Computed values

* Mg at the coincidence boundary between Mo (110) and 3C-SiC (111) terminated by Si, energetically preferred site, 0.84 nm² of interface per solute atom, 6:5 surface cells matched at 19.5°, mismatch strain of 2.3% and 0.2% taken up by SiC: DFT-r2SCAN (remark: an idealized interface, with no sites tried inside the SiC) r_min(Mg–C) measured from the solute 2.52 Å, r_min(Mg–Mo) measured from the solute 2.58 Å, r_min(Mg–Si) measured from the solute 2.62 Å, net Bader charge of the Mg solute 1.58 e, Voronoi volume of the Mg solute 18.0 Å3